Pd4H3 in R-3m / r2SCAN+rVV10 / bulk modulus 173 GPa
FeHg7As8P8 in P1 / r2SCAN+rVV10 / density 6.87 g/cm³ / energy above competing phases 212 meV/atom / cohesive energy 2.49 eV/atom / states at Fermi level 0.17 per eV per atom
CeRuAsN in P4/nmm / r2SCAN / share of the equilibrium shape on {001} 12 %
SrAg3Sb2 in P-3m1, neutral Sr vacancy, Sr-rich / r2SCAN / formation energy 3.57 eV
KAuO in I4/mmm, v_O⁰, O-rich growth conditions / r2SCAN / formation energy 2.64 eV
Li3IrO4 in Cmmm / r2SCAN, with faces that a learned potential relaxed and DFT didn't / formation energy of a 5 nm particle, from slabs that a learned potential relaxed and DFT didn't -1.564 eV per atom
Ac2InTe in Fm-3m, (331) surface / r2SCAN / work function 3.24 eV
PdSe (palladium(II) selenide) in P4_2/m, (210) surface / RPBE / adsorption energy of C by RPBE 3.455 eV
pyrite-type platinum pernitride, Ga_Pt / a hydrogen-like model (on r2SCAN's band mass) (remark: a hydrogen-like estimate) / defect's acceptor level, above the valence-band top 0.01 eV / defect's deepest level, from the nearer band edge 0.01 eV
inverse spinel Zn2SnO4 in Imma / r2SCAN / density 6.42 g/cm³ / energy above competing phases 19 meV/atom / cohesive energy 4.23 eV/atom [measured: Zn2SnO4 (spinel, Fd-3m): density 6.393 g/cm³ (X-ray density)]
Pr4Rh7Sb6 in Im-3m / r2SCAN / formation energy -0.91 eV per atom
ZrSi2-type hafnium disilicide, S_i / r2SCAN (remark: with one Si atom pushed out of its site) / volume that one added S atom takes up 17.3 Å³
Ca2RhZn3 in R-3m / r2SCAN+rVV10 / bulk modulus 77 GPa
Cu2BeSiSe4 in I-4 / DD-r2SCANH with spin-orbit coupling / excess of the least direct gap over the band gap by DD-r2SCANH 0.00 eV
Cs2K2OBr2 in I4/mmm / r2SCAN+rVV10 / volume 34.5 Å³ per atom
C4O2N10 in P212121 / HSE06 / theoretical band gap 3.26 eV